formula & space group & method & remark & enthalpy of mixing ΔH_mix from the P-42m end members SnGeSi6 and SnGePb6 [meV/atom] \\
\hline
orthorhombic SnGePb5Si & P222 & GGA-PBEsol & doubtful: the cell and its end members may not have kept one structure & 84.39 \\
monoclinic SnGePb3Si3 & Cm & GGA-PBEsol & doubtful: the cell and its end members may not have kept one structure & 154.0 \\